half-monolayer (2×1) phase of O in triply coordinated sites on Mo(110), surface Mo atom (bonded to O and 10 Mo, and to N of the adsorbate; 1.0 Å below the adsorbate-free surface's top heavy atom) beside reacted N2O (split into N2 (on Mo) and O (on Mo)), adsorbed at an areal density of 0.89/nm²; r2SCAN on r2SCAN+rVV10 geometries (remark: other products may be lower); ground-state partial charge on Mo from Bader analysis: 0.52 e; Bader charge on Mo in the core-hole state, including the charge of the hole: 0.09 e